Simulation summary

According to r²SCAN+D3(BJ), S in P3_221 has a lattice parameter a of 4.437 Å, a unit cell dimension c of 4.396 Å, a calculated density of 2.131 g/cc, an average nearest-neighbor distance of 2.069 Å and a mean bond length at the S site for 2-fold coordination of 2.069 Å. Experimentally, S (native sulfur, orthorhombic, Fddd) has a density of 2.1 g/cm³ (specific gravity).
At the PBEsol level, Cd3MgS2Te2 in Cm shows a θD from elastic constants of 192.2 K.
According to HSE06, Cd substituting for In (site 1 of 3) in In3Ga3As2Sb4 in P3m1 (1 in 9) (remark: doubtful: it includes the strain energy of another functional's geometry) has a substitution energy of 0.55 eV.
According to SCAN+rVV10, a neutral Te monovacancy (next to 6 Ge) in Sn2Ge2STe3 in R3m (relative to the pure elements, supercell of 32 atoms) (remark: doubtful: it includes the strain energy of another functional's geometry) has a defect formation enthalpy ΔHf of 2.45 eV.
At the HSE06 level, Ag4BaAs2 in P4_2/mnm shows a D(E) averaged from about 0.4 eV below to about 0.4 eV above EF of 0.145 states/eV per atom.
According to SCAN+rVV10, the (010) surface of GaO in Immm (9.9 Å film) (remark: doubtful: it includes the strain energy of another functional's geometry) has a γ_surf of 0.76 J/m^2.
At the r²SCAN level, the (100) facet of Cu2Y3Mg4 in C2/m (7.7 Å thick film) shows an average nearest-neighbor distance of 2.789 Å, a distance between the top and bottom atomic planes of the slab of 6.073 Å and a minimum interatomic distance of 2.663 Å.
At the r²SCAN level, I substituting for Te (site 3 of 5) in a sheet of Ga4In2Te5Se (1 in every 15 substituted) (remark: doubtful) shows a substitution energy of 0.85 eV.
According to r²SCAN, a (001) film of Mo2WNb3 (slab thickness ca. 14 Å, Miller indices {110} in the underlying cubic lattice, Si substitution at the outermost Mo positions) has a D(E) averaged from about 0.2 eV below to about 0.2 eV above EF of 0.728 states/eV per atom.
According to r²SCAN, a neutral O interstitial in KCu2TaSe4 in Pm (32-atom cell, from the pure elements) has a defect formation enthalpy ΔHf of -1.09 eV.
According to r²SCAN, Cu4TaMg in F-43m has a lattice parameter a of 6.881 Å, a calculated density of 9.367 g/cc, an average nearest-neighbor distance of 2.571 Å and a mean bond length at the Mg site for 16-fold coordination of 2.885 Å.
According to r²SCAN, a neutral As-on-Bi antisite defect in Sc4AsSb2Bi in P2/m (32-atom simulation cell) has a mean radial displacement of the defect's first coordination shell (positive outward) of -0.138 Å and a largest displacement of a host atom of 0.148 Å.
At the r²SCAN level, V2Mg2SrO8 in R3m (remark: doubtful: the cell and its end members may not have kept one structure) shows a formation energy referenced to the R-3m phases of Sr3V2O8 and Mg3V2O8 of 135 meV atom⁻¹.
At the HSE06 level, the (100) facet of CaBa2S3 in Immm (8.6 Å thick film) shows a conduction band minimum below the vacuum level of 1.48 eV.
According to HLE17, Cu substituting for Fe in NiFeSr2O6 in Fm-3m (1 in every 4 substituted) (remark: doubtful) has a spin polarisation of the electronic states near the Fermi level of -52.16 % and a net spin magnetization integrated over the cell of 17.88 Bohr magnetons.
At the LDA (VWN) level, the (100) facet of NbZrNO3 in P2_1 (5.0 Å thick film) (remark: doubtful: it includes the strain energy of another functional's geometry) shows a γ_surf of 1.37 J/m^2.
At the r²SCAN level, the (110) facet of ZnIr2V in P4/mmm (7.9 Å thick film) shows a γ_surf of 2.61 J/m^2.
According to LDA, NbSi in P2_13 has a D(E) averaged from about 0.4 eV below to about 0.4 eV above EF of 0.522 states/eV per atom.
At the HSE06 level, the (110) facet of Zr3Te in P4/mmm (10.5 Å thick film) shows a computed VBM–CBM gap of 0.00 eV.
According to PBEsol+DMFT, HfFe2Ge in Fm-3m has a long-time d-shell moment in the paramagnet (maximum over sites) of 0.072 Bohr magnetons and a maximum equal-time d-shell moment of 1.608 Bohr magnetons.
According to PBEsol, θ-Fe3C has a total magnetic moment per atom of 1.22 μB per atom. When it is measured, the saturation moment per atom is 1.2 μB (cementite, 291 K, average per Fe atom at 18 C).
According to r²SCAN, As substituting for N (5-fold site) in Rb2N3I in P4/mbm (1 in every 12 substituted) has a substitution energy of 1.14 eV.
At the evGW0@r²SCAN level, a sheet of CrSCl in P3m1 (3 layers) shows a computed VBM–CBM gap of 2.55 eV.
According to r²SCAN+D3(BJ)-ATM, ZrHf4STe9 in Cm has a D(E) averaged from about 0.4 eV below to about 0.4 eV above EF of 0.192 states/eV per atom.